Computed values

## orthorhombic Ca3Co2Ga7 [No. 65]
DFT (r2SCAN) results
formation energy from the elements: -0.34 eV per atom

## orthorhombic Y6Ag5Bi [No. 71]
DFT (r2SCAN) results
shortest Y–Ag distance: 3.02 Å
shortest Y–Bi distance: 3.21 Å

## Hf2BBi [P63/mmc]
DFT (r2SCAN) results
remark: metallic, and in good metals electrons carry most of the heat
ratio of bulk modulus to shear modulus: 1.93
longitudinal sound velocity: 4.00 km s⁻¹
shear-wave speed cs: 2.21 km s⁻¹
average sound speed v_avg: 2.47 km s⁻¹
characteristic Debye temperature Θ: 274 K
lower limit of lattice thermal conductivity: 0.65 W/(m K)

## orthorhombic Sc2RhSn6 [No. 65]
DFT (r2SCAN) results
average partial charge on scandium by Bader partitioning: 1.44 e
average partial charge on rhodium by Bader partitioning: -0.95 e
average partial charge on tin by Bader partitioning: -0.32 e

## tetragonal AgCu2InF8 [No. 82]
DFT (r2SCAN) results
electron band mass: 10.00 m0

## monoclinic Y2PtGa3 [No. 8]
DFT (r2SCAN) results
44 component of the elastic stiffness tensor in Voigt notation: 59.4 GPa
55 component of the elastic stiffness tensor in Voigt notation: 50.9 GPa
66 component of the elastic stiffness tensor in Voigt notation: 63.1 GPa
15 component of the elastic stiffness tensor in Voigt notation: 0.7 GPa
25 component of the elastic stiffness tensor in Voigt notation: 16.4 GPa
35 component of the elastic stiffness tensor in Voigt notation: 6.3 GPa

## monoclinic MnTcO4Br [No. 12]
r²SCAN+U shifted to the HSE06 gap results
refractive index at 589 nm for light polarized at 4° to b: 2.29
principal index of refraction at λ = 589 nm with vibration direction 10° from c: 2.38
n(589 nm) at 39° from the a axis: 2.43

## trigonal NiCrTeO6 [No. 163]
r²SCAN+U results
nickel 3d density of states at the Fermi energy per eV per nickel atom: 0.009
chromium 3d density of states at the Fermi energy per eV per chromium atom: 0.14
tellurium 5s density of states at the Fermi energy per eV per tellurium atom: 0.003
tellurium 5p density of states at the Fermi energy per eV per tellurium atom: 0.001
oxygen 2p density of states at the Fermi energy per eV per oxygen atom: 0.033

## Ca4Ag5Ge3 [Cm]
DFT (r2SCAN) results
V/N: 21.9 Å^3/atom

## triclinic C10H20O2Si [No. 2]
hybrid DFT (HSE06) results
calculated direct band gap: 6.82 eV
calculated SOC-corrected band gap: 6.75 eV

## tetragonal SrAg9Zn2 [No. 141]
DFT (r2SCAN) results
D(EF): 0.27 per eV per atom

## tetragonal ordered Hf0.5Zr1.5Ni [No. 99]
DFT (r2SCAN) results
formation energy from the elements: -0.25 eV per atom

## monoclinic NaLiScCl5 [No. 15]
r²SCAN+rVV10 results
electron band mass: 3.20 m0

## tetragonal Ba2CuZn4Ga3 [No. 115]
DFT (r2SCAN) results
imaginary dielectric function ε2 (interband only) at 0.5 eV: 72
imaginary dielectric function ε2 (interband only) at 0.75 eV: 43
imaginary dielectric function ε2 (interband only) at 1 eV: 34
imaginary dielectric function ε2 (interband only) at 1.25 eV: 25
imaginary dielectric function ε2 (interband only) at 1.5 eV: 21
imaginary dielectric function ε2 (interband only) at 2 eV: 18

## monoclinic Rb2SiH4 [No. 11]
r²SCAN shifted to the HSE06 gap results
optical absorption edge at 1 μm⁻¹ (direct transitions only): 3.83 eV
calculated onset–gap separation (E_onset − E_gap): 0.09 eV
optical absorption edge at 10 μm⁻¹ (direct transitions only): 3.96 eV
α_dir(589 nm): 0.00 per μm
theoretical maximum power conversion efficiency of a 0.5 μm thick solar cell from direct absorption: 0.2 %

## monoclinic C16H10N4O8Zn2 [No. 14]
r²SCAN+SOC results
spin splitting of the valence band: 0.00 meV
spin-splitting parameter α of the valence band: 0.00 eV Å
energy separation of the spin-split conduction bands: 0.00 meV
conduction-band spin-splitting coefficient α: 0.00 eV Å

## triclinic K2AgSbCl6 [No. 2]
r²SCAN+rVV10 results
electron effective mass for density of states calculations: 0.91 m0
effective DOS Nc (T = 300 K): 2.2e+19 per cm³
spacing of the two lowest CBs: 1.19 eV
hole mass: 0.52 m0
hole density-of-states effective mass: 0.69 m0
effective valence band density of states (300 K): 1.4e+19 per cm³

## Ni9Ga2Ge [P4/mmm]
DFT (r2SCAN) results
D(EF): 0.55 per eV per atom

## monoclinic AuAlTe [No. 12]
hybrid DFT (HSE06) results
calculated band gap Eg: 0.00 eV

## trigonal Rb3CdNp2O9 [No. 164]
DFT (r2SCAN) results
distance to the convex hull: 39 meV per atom
cohesive energy of the solid: 4.96 eV per atom
density: 6.91 g/cm3
SOC-corrected formation energy: -2.489 eV per atom

## orthorhombic SrAg2Al10 [No. 69]
DFT (r2SCAN) results
D(EF): 0.34 per eV per atom

## CsHg2PuCl8 [P-1]
r²SCAN+rVV10 shifted to the HSE06 gap results
refractive index in the long-wavelength limit: 1.79
ε∞: 3.20
real part of the complex refractive index at 589 nm: 1.83
optical anisotropy Δn in the long-wavelength limit: 0.146
Δn at 589 nm: 0.158
Abbe number Vd: 27

## tetragonal RhCu5Au2 [No. 139]
DFT (r2SCAN) results
Bader volume averaged over Rh sites: 15.9 Å^3
Bader volume averaged over Cu sites: 11.2 Å^3
Bader volume averaged over Au sites: 17.4 Å^3

## orthorhombic RhPtZnIn [No. 47]
DFT (r2SCAN) results
V/N: 15.4 Å^3/atom